1. ZrTiMo₂Si₄ in Pmm2, orthorhombic: GGA-PBE near-Fermi-level density of states (DOS, window half-width ≈ 0.2 eV) 0.558 states/eV per atom
2. YRu₃SnSi in P6̄m2, hexagonal, +1.2% biaxial strain parallel to (0001): GGA-PBE near-Fermi-level density of states (DOS, window half-width ≈ 0.2 eV) 0.955 states/eV per atom, spin polarization P close to the Fermi level -15.10 %, largest local spin magnetic moment μ_spin 0.198 Bohr magnetons, strain energy 3.484 meV atom⁻¹, mean in-plane normal stress in the tension-positive convention 2.566 GPa
3. NbWTe4 in P-6m2, +3% uniaxial strain along [1-100], other dimensions held: GGA-PBE near-Fermi-level density of states (DOS, window half-width ≈ 0.2 eV) 0.549 states/eV per atom
4. InAl₃C₃ in P6̄m2, hexagonal: PBE+D3+SOC near-Fermi-level density of states (DOS, window half-width ≈ 0.2 eV) 0.254 states/eV per atom
5. Cr3MnSi4 in R3, +0.8% biaxial strain in the (0001) plane: GGA-PBE near-Fermi-level density of states (DOS, window half-width ≈ 0.2 eV) 0.851 states/eV per atom, spin polarization P close to the Fermi level 9.04 %
6. HfV₂N₃ in I4/mmm, tetragonal: GGA-PBEsol near-Fermi-level density of states (DOS, window half-width ≈ 0.2 eV) 0.611 states/eV per atom
7. Hf₂TiTe₆ in P3̄m1, trigonal: vdW-DF-cx near-Fermi-level density of states (DOS, window half-width ≈ 0.2 eV) 0.373 states/eV per atom
8. YZn in Pm3̄m, cubic, with the lattice vectors of LaZn: GGA-PBE near-Fermi-level density of states (DOS, window half-width ≈ 0.2 eV) 1.126 states/eV per atom, mean magnitude of the group velocity on the Fermi surface 3.334 10⁵ m/s, free-carrier plasma energy averaged over all directions 4.089 eV, direction-averaged resistivity scaling figure of merit (ρ0λ) 12.29 10⁻¹⁶ Ω m²
9. HfSTe, ultrathin sheet, +1% in-plane biaxial strain: WC near-Fermi-level density of states (DOS, window half-width ≈ 0.2 eV) 0.147 states/eV per atom
10. fcc Ni: DFT-LDA near-Fermi-level density of states (DOS, window half-width ≈ 0.2 eV) 1.593 states/eV per atom, mean magnitude of the group velocity on the Fermi surface 2.973 10⁵ m/s, spin polarization P close to the Fermi level -79.45 %, G_VRH 113.3 GPa, Hill Young's modulus EH 296.8 GPa, C11 353.0 GPa [measured: shear modulus 76 GPa (electroformed), Young's modulus 207 GPa (fcc, average), C11 246.5 GPa (cubic, single crystal, 298 K)]
11. costibite (CoSbS): optB88-vdW near-Fermi-level density of states (DOS, window half-width ≈ 0.2 eV) 0.181 states/eV per atom
12. ZrMoS₄ in P6̄m2, hexagonal, with the lattice vectors of TiMoS₄: PBE+D3(BJ) (remark: doubtful) near-Fermi-level density of states (DOS, window half-width ≈ 0.2 eV) 0.164 states/eV per atom
13. Ni₂B in I4/mcm, tetragonal: GGA-PBE near-Fermi-level density of states (DOS, window half-width ≈ 0.2 eV) 0.627 states/eV per atom
14. TaTi₃Si₂Ge₂ in Pmmm, orthorhombic: GGA-PBEsol near-Fermi-level density of states (DOS, window half-width ≈ 0.2 eV) 0.621 states/eV per atom
15. Ti₂SiGe in P6̄m2, hexagonal, -1.6% biaxial strain parallel to (0001): DFT-LDA (remark: doubtful) near-Fermi-level density of states (DOS, window half-width ≈ 0.2 eV) 0.599 states/eV per atom
16. LaCu₂ in P6/mmm, hexagonal: GGA-PBEsol near-Fermi-level density of states (DOS, window half-width ≈ 0.2 eV) 0.612 states/eV per atom
17. Cd₃GaN in Pm3̄m, cubic: DFT-LDA near-Fermi-level density of states (DOS, window half-width ≈ 0.2 eV) 0.585 states/eV per atom
18. TiSSe in P-3m1: PBE+D3(BJ) near-Fermi-level density of states (DOS, window half-width ≈ 0.2 eV) 0.274 states/eV per atom, G_VRH 33.48 GPa, Hill Young's modulus EH 80.39 GPa, C11 131.3 GPa, C12 26.48 GPa, C13 14.50 GPa
19. CrNbN2 in R-3m: DFT-LDA near-Fermi-level density of states (DOS, window half-width ≈ 0.2 eV) 0.515 states/eV per atom, mean magnitude of the group velocity on the Fermi surface 4.925 10⁵ m/s, spin polarization P close to the Fermi level 1.31 %, largest local spin magnetic moment μ_spin 1.861 Bohr magnetons
20. La3In in P63/mmc, -2.4% biaxial strain in the (10-10) plane: vdW-DF near-Fermi-level density of states (DOS, window half-width ≈ 0.2 eV) 1.456 states/eV per atom, strain energy 5.592 meV atom⁻¹, mean in-plane normal stress in the tension-positive convention -1.285 GPa
21. Ga₂NP in P6̄m2, hexagonal: PBE+D3(BJ) near-Fermi-level density of states (DOS, window half-width ≈ 0.2 eV) 0.056 states/eV per atom
22. monoclinic CoGe in C2/m, monoclinic, +4.5% shear, axes [010] and [100]: vdW-DF-cx near-Fermi-level density of states (DOS, window half-width ≈ 0.2 eV) 0.589 states/eV per atom
23. nickeline (NiAs) in P63/mmc, -0.8% biaxial strain in the (0001) plane: GGA-PBEsol near-Fermi-level density of states (DOS, window half-width ≈ 0.2 eV) 0.577 states/eV per atom
24. Hf₂S₃Se in P3m1, trigonal, with the lattice vectors of Mo₂S₃Se: r²SCAN+rVV10 near-Fermi-level density of states (DOS, window half-width ≈ 0.2 eV) 0.340 states/eV per atom
25. Ta2CS in R-3m, -2.4% biaxial strain in the (10-10) plane: GGA-PBE near-Fermi-level density of states (DOS, window half-width ≈ 0.2 eV) 0.324 states/eV per atom, mean magnitude of the group velocity on the Fermi surface 5.918 10⁵ m/s
26. TiGeSi in Fdd2, orthorhombic, uniaxial strain ε = +1.5% along [010]: GGA-PBE near-Fermi-level density of states (DOS, window half-width ≈ 0.2 eV) 0.378 states/eV per atom
27. RuPt in P6̄m2, hexagonal: SCAN near-Fermi-level density of states (DOS, window half-width ≈ 0.2 eV) 1.320 states/eV per atom, mean magnitude of the group velocity on the Fermi surface 3.712 10⁵ m/s
28. BaPbNb₂O₆ in P4mm, tetragonal: GGA-PBEsol near-Fermi-level density of states (DOS, window half-width ≈ 0.2 eV) 0.291 states/eV per atom
29. Nb₂WMo₂ in I4/mmm, tetragonal, uniaxial strain ε = -1.5% along [100]: GGA-PBEsol near-Fermi-level density of states (DOS, window half-width ≈ 0.2 eV) 0.536 states/eV per atom
30. CuO in P4₂/mmc, tetragonal: GGA-PBEsol near-Fermi-level density of states (DOS, window half-width ≈ 0.2 eV) 0.542 states/eV per atom, mean magnitude of the group velocity on the Fermi surface 3.087 10⁵ m/s
31. Sr2SnPbO6 in Pmm2: DFT-LDA (remark: doubtful) near-Fermi-level density of states (DOS, window half-width ≈ 0.2 eV) 0.018 states/eV per atom
32. ZrCr4N5 in I4/mmm: r²SCAN near-Fermi-level density of states (DOS, window half-width ≈ 0.2 eV) 0.224 states/eV per atom, spin polarization P close to the Fermi level 23.13 %, largest local spin magnetic moment μ_spin 2.800 Bohr magnetons